crystal & space group & case & functional & remark & result \\
\hline
ZrNI & R$\bar{3}$m & - & optB86b-vdW & - & net magnetic moment 0.00 μB/atom \\
Y2ZrN3 & P-3m1 & - & GGA-PBEsol & - & formation energy -1.90 eV/atom \\
AgGaTe2 & I-42d & (110) surface & r2SCAN+rVV10 & - & surface energy 0.40 J/m2 \\
α-SnSe & - & bands: hse06, direction: fastest, kelvin: 300, field: 100, length: 50, screening: 0.074, height: 0.02 & ensemble Monte Carlo (on r2SCAN's valleys corrected by HSE06, with an input set by hand) & with an input chosen by hand, with couplings borrowed from higher states & electron mobility along the field by Monte Carlo 130 cm²/(V s) \\